Computed values

With PBEsol, we obtain for a (11$\bar{2}$0)-oriented trigonal Ti$_{2}$TaO$_{6}$ surface [P$\bar{3}$1m] (film thickness 7.4 Å) a density of states within about 0.2 eV of the Fermi energy of 0.388 states/eV per atom, a spin polarization ratio near the Fermi energy of 65.64 % and a max. atomic spin moment m$_{s}$ of 0.587 Bohr magnetons.

Calculations on the (010) surface of Cr3C [Pnma] (16.5 Å film) with v2-sregTM yield a density of states within about 0.2 eV of the Fermi energy of 0.904 states/eV per atom.

With PBEsol, we obtain for tetragonal Co$_{3}$RhMn$_{4}$ [I4/mmm] a density of states within about 0.2 eV of the Fermi energy of 0.748 states/eV per atom, a spin polarization ratio near the Fermi energy of 78.58 %, a G$_{VRH}$ of 105.9 GPa, an E$_{VRH}$ of 273.7 GPa, a C$_{11}$ of 378.5 GPa and a C$_{12}$ of 105.2 GPa.

With r2SCAN, we obtain for a (11$\bar{2}$0)-oriented dhcp FeH surface [P6$_{3}$/mmc] (film thickness 6.5 Å) a density of states within about 0.2 eV of the Fermi energy of 0.325 states/eV per atom, a spin polarization ratio near the Fermi energy of -51.77 % and a max. atomic spin moment m$_{s}$ of 2.718 Bohr magnetons.

With HSE06, we obtain for the (11-20) surface of IrO3 [R-3c] (4.8 Å film) a density of states within about 0.2 eV of the Fermi energy of 0.340 states/eV per atom.

Calculations on a nanosheet of triclinic Mo$_{4}$TaSe$_{10}$ [P1] (2-layer stack) with HSE06+D3(BJ) yield a density of states within about 0.2 eV of the Fermi energy of 0.252 states/eV per atom.

Calculations on the (001) surface of BaPt4B4 [I4/m] (3.5 Å film) with HISS yield a density of states within about 0.2 eV of the Fermi energy of 0.269 states/eV per atom.

With PBEsol, we obtain for a (010)-oriented film of CuSr$_{2}$Ge$_{2}$ (about 9 Å thick, orientation given in the ordered crystal's axes, with sodium in place of the outermost strontium) a density of states within about 0.2 eV of the Fermi energy of 0.429 states/eV per atom.